Computed values

* orthorhombic VNiSi<sub>3</sub> (Cmmm, No. 65): PET-OMat-S (machine-learned potential) (remark: doubtful: it relaxed to a cell whose proportions differ from the given one's by over 8%; without LO-TO splitting) highest optical phonon frequency at Γ 523 1/cm
* In3GaN2As2 (Cm): SevenNet-l3i5 (machine-learned potential) (remark: without LO-TO splitting) highest optical phonon frequency at Γ 416 1/cm
* trigonal CuPtF<sub>6</sub> (P-31c, No. 163): GGA-PBEsol (remark: without LO-TO splitting) highest optical phonon frequency at Γ 554 1/cm
* Mo3Al4 (I4/mmm): PET-OMAD-S (machine-learned potential) (remark: without LO-TO splitting) highest optical phonon frequency at Γ 350 1/cm
* In7AlSb8 (Pmm2): PET-OMAD-S (machine-learned potential) (remark: doubtful: this method may have relaxed the cell to another structure than the given one; without LO-TO splitting) highest optical phonon frequency at Γ 152 1/cm
* Ni5Mn3 (I4/mmm): MEAM (force field) (remark: doubtful: it relaxed to a cell whose proportions differ from the given one's by over 8%; without LO-TO splitting) highest optical phonon frequency at Γ 306 1/cm
* monoclinic Cs<sub>2</sub>UO<sub>2</sub>Br<sub>4</sub> (C2/m, No. 12): MACE-MPA-0 (machine-learned potential) (remark: without LO-TO splitting) highest optical phonon frequency at Γ 921 1/cm
* ZrPtO4 (I41md): GGA-PBEsol (remark: without LO-TO splitting) highest optical phonon frequency at Γ 753 1/cm
* tetragonal AgCu<sub>2</sub>VSe<sub>4</sub> (P-42m, No. 111): r²SCAN (remark: without LO-TO splitting) highest optical phonon frequency at Γ 339 1/cm
* orthorhombic CH<sub>2</sub>ClI (Pna2<sub>1</sub>, No. 33), at 4 GPa: rVV10 (remark: without LO-TO splitting) highest optical phonon frequency at Γ 3140 1/cm
* trigonal CaRhO<sub>6</sub>Br (P312, No. 149): MACE-MPA-0+D3(BJ) (machine-learned potential) (remark: without LO-TO splitting) highest optical phonon frequency at Γ 586 1/cm
* tetragonal Na<sub>4</sub>UO<sub>5</sub> (I4/m, No. 87), +2.25% uniaxial strain along [001], other dimensions held: GGA-PBEsol (remark: without LO-TO splitting) highest optical phonon frequency at Γ 669 1/cm
* monoclinic Ca<sub>2</sub>Au<sub>2</sub>Cu<sub>3</sub> (C2/m, No. 12): PET-MAD-S 1.6 (machine-learned potential) (remark: without LO-TO splitting) highest optical phonon frequency at Γ 213 1/cm
* tetragonal Na<sub>2</sub>MgH<sub>4</sub> (I4/mmm, No. 139): MACE-MPA-0 (machine-learned potential) (remark: without LO-TO splitting) highest optical phonon frequency at Γ 1539 1/cm
* VWGe (P4/nmm): PET-OMat-S (machine-learned potential) (remark: without LO-TO splitting) highest optical phonon frequency at Γ 263 1/cm
* NiPt2Cu3 (Pmmm): r²SCAN (remark: without LO-TO splitting) highest optical phonon frequency at Γ 238 1/cm
* LuPt2Al (Fm-3m): HSE (remark: without LO-TO splitting) highest optical phonon frequency at Γ 206 1/cm
* hexagonal RbAs<sub>4</sub>N<sub>3</sub>O<sub>6</sub> (P6/mmm, No. 191): rev-vdW-DF2 (remark: without LO-TO splitting) highest optical phonon frequency at Γ 2117 1/cm
* rhombohedral Ga<sub>3</sub>B<sub>4</sub>As<sub>4</sub>Sb<sub>3</sub> (R3m, No. 160): MACE-MPA-0 (machine-learned potential) (remark: without LO-TO splitting) highest optical phonon frequency at Γ 497 1/cm
* orthorhombic La<sub>2</sub>Ni<sub>3</sub>Pd<sub>4</sub> (Fmmm, No. 69): GGA-PBEsol (remark: without LO-TO splitting) highest optical phonon frequency at Γ 241 1/cm
* monoclinic Sn<sub>7</sub>Ge<sub>5</sub>Pb<sub>2</sub> (Cm, No. 8): PET-MAD-S 1.6 (machine-learned potential) (remark: without LO-TO splitting) highest optical phonon frequency at Γ 241 1/cm
* trigonal Pb<sub>5</sub>HgSe<sub>3</sub>Te<sub>3</sub> (P3m1, No. 156): MACE-MPA-0 (machine-learned potential) (remark: without LO-TO splitting) highest optical phonon frequency at Γ 153 1/cm
* orthorhombic BaIrBi<sub>2</sub> (Cmcm, No. 63): PET-OMat-S (machine-learned potential) (remark: without LO-TO splitting) highest optical phonon frequency at Γ 143 1/cm
* monoclinic GaAlN<sub>2</sub> (C2/m, No. 12): GGA-PBEsol (remark: without LO-TO splitting) highest optical phonon frequency at Γ 687 1/cm